DFT results

BiSbTe$_{3}$ in R-3m, free-standing 2D crystal, 2 layers; LDA (VWN); calculated direct band gap 0.510 eV
SiGe in Cm, Ga replacing Si ($\mathrm{Ga_{Si}}$) (site 2 of 4), 1 in 16; AM05 (remark: doubtful: it includes the strain energy of another functional's geometry); energy of substitution 0.32 eV
rock-salt lead(II) selenide in Fm-3m; PET-MAD-S 1.6 (machine-learned potential); formation energy from the elements -0.69 eV/atom; vs measured: formation enthalpy -103 kJ/mol (cubic)
Li$_{2}$NbSbO$_{6}$ in R3, neutral interstitial Li ($\mathrm{Li_{i}}$), 40-atom cell; DFT (PBE); maximum host-atom displacement 0.483 angstrom
GeSi$_{5}$N$_{8}$ in Pm, C replacing N ($\mathrm{C_{N}}$) (site 6 of 8), 1 in 16; DFT (PBEsol); energy of substitution 3.82 eV
Th$_{2}$SeS$_{5}$ in Pm, free-standing 2D crystal, 2 layers; r²SCAN+rVV10 (remark: doubtful); ionization potential (IP) 6.38 eV
In$_{4}$As$_{3}$P in P-43m; DFT (PBE); formation energy from the elements -0.24 eV/atom
zinc aluminate in I4$_{1}$/amd, Ga replacing Zn ($\mathrm{Ga_{Zn}}$), 1 in 4; PW91 (remark: doubtful); total spin magnetic moment of the cell 0.208 μ_B; largest local spin magnetic moment μ$_{spin}$ 0.075 μ_B